Within PBE0-D3(BJ)//ωB97X-D3(BJ), the gas-phase dissociative electron attachment e⁻ + GeMeI2 → GeMeI + I⁻ (remark: not checked against measurements) is found to have a thermochemical onset at 0 K of -1.33 eV.

Within ωB97M-V//ωB97X-D3(BJ), the gas-phase dissociative electron attachment e⁻ + MoO2Cl(NEtMe) → MoO2Cl + NEtMe⁻ (remark: not checked against measurements) is found to have a thermochemical onset at 0 K of 2.97 eV.